With r²SCAN ΔSCF, we obtain for an oxygen–beryllium defect pair (OP–BeIn) in InP (indium phosphide) (charge 0, atom: Be with 3 P at 2.14 Å, part of the defect) (remark: such values missed their lab check, which had only other elements; one k-point can split like atoms by about 0.3 eV) a ΔE$_{B}$(Be 1s) relative to Be_In (q = -1) of 0.56 eV.